DFT results

InPtSr, (001)-oriented film, around 14 Å in thickness, indices relative to the ordered structure's axes, outermost Pt exchanged for Ni | DFT (r2SCAN) | work function φ: 3.36 eV
Ag2Sc2C (10-11) [R-3m, rhombohedral], 11.2 Å thin film | HSEsol (remark: doubtful: the cells may differ in a second way, such as a distortion that only some of them made, so their differences needn't come from the stated change) | work function φ: 3.03 eV
GaCo2Ge2 (0001) [P-3m1, trigonal], 14.1 Å thin film | rMS-RPBEl | work function φ: 4.63 eV
Ta5NbMo6 [Immm], (001) surface, 13.5 Å film | DFT (r2SCAN) | work function φ: 4.66 eV
Co5Mo (10-10) [P-62m, hexagonal], 11.3 Å thin film | vdW-DF2 | work function φ: 4.93 eV
AgMo5 (110) [C2/m, monoclinic], 7.7 Å thin film | DFT (r2SCAN) | work function φ: 3.93 eV
Pt2GeSi2 (100) [P21/m, monoclinic], 11.9 Å thin film | v2-sregTM | work function φ: 4.69 eV
CuPdSr2As2 (11-20) [P-6m2, hexagonal], 8.4 Å thin film | DFT (r2SCAN) | work function φ: 3.70 eV
Al3CuAg4 (110) [P2/m, monoclinic], 4.9 Å thin film | N12 | work function φ: 4.16 eV
Hf4RuZn3 [P4/mmm], (110) surface, 4.6 Å film | DFT (PBEsol) | work function φ: 4.26 eV
InAg3Mg2 (010) [Cmmm, orthorhombic], 6.9 Å thin film | DFT (LDA) | work function φ: 4.26 eV
AgAuZr2 (100) [I4/mmm, tetragonal], 10.6 Å thin film | optB88-vdW | work function φ: 4.04 eV
IrNi4, (100) film, about 8 Å thick ({310} on the underlying cubic axes), with Cu for the outermost Ni | DFT (r2SCAN) (remark: doubtful) | work function φ: 4.71 eV
Pd4RhCa5 (110) [P4/mmm, tetragonal], 9.9 Å thin film | DFT (PBEsol) | work function φ: 3.08 eV
SnAu2Y2 (101) [P42/mnm, tetragonal], 10.7 Å thin film | r2SCAN+rVV10 | work function φ: 3.66 eV
InAg (100) [P21/m, monoclinic], 9.7 Å thin film | DFT (LDA) | work function φ: 4.21 eV
Sc2Ir6B [Fm-3m], (111) surface, 18.4 Å film | DFT (r2SCAN) | work function φ: 5.18 eV
cerium monoantimonide (001) [Fm-3m, cubic], 12.5 Å thin film | PBEsol+SOC | work function φ: 3.65 eV
Rh3MgCa2 (10-10) [P63/mmc, hexagonal], 14.2 Å thin film | r2SCAN+rVV10 | work function φ: 3.04 eV
VPd3 [Pm-3m], (111) surface, 6.6 Å film | BEEF-vdW | work function φ: 4.97 eV
GaNi5Se2, 2D sheet | hybrid DFT (HSE06) | work function φ: 5.09 eV
GeSiCSn (100) [Pmm2, orthorhombic], 16.2 Å thin film | MS1 | work function φ: 4.76 eV
Cu3Pd3Pt (0001) [R-3, rhombohedral], 8.7 Å thin film | DFT (r2SCAN) | work function φ: 5.23 eV
Pd2ScLa (110) [P4/mmm, tetragonal], 9.5 Å thin film | r2SCAN+SOC | work function φ: 2.90 eV